We ran r²SCAN on Cu_Ni (13-fold site) in Ni₂Pt₃Co₄Fe₃ [Pm] (on 1 of 6 sublattice sites) and found that its lattice constant a is 6.454 Å, its lattice constant b is 2.813 Å, its lattice constant c is 8.377 Å, its mean distance from the doped site to its 13 nearest neighbours is 2.650 Å and its change in volume per atom is 0.222 %.